Computed values

Task: estimate the HISS result for In_Si point defect close to the interface of amorphous SiO2 on amorphous InGaZnO4 (4-coordinated site (all O) in amorphous SiO2, 5.8 Å away from interface 2) (remark: one site in one model; shallow levels aren't counted).
Answer: lowest-formation-energy charge state with the Fermi level at the valence band edge of amorphous InGaZnO4 2 e and q at EF = E_CBM of amorphous InGaZnO4 -1 e

Q: What does HISS give for an O vacancy with added N near the interface of amorphous Al2O3 on amorphous InGaZnO4 (1.6 Å into the amorphous InGaZnO4 from interface 2) (remark: one site in one model; shallow levels aren't counted; includes a wider rearrangement of the stack; a more oxidized form may be more stable)?
A: The lowest-formation-energy charge state with the Fermi level at the valence band edge of amorphous InGaZnO4 is 5 e.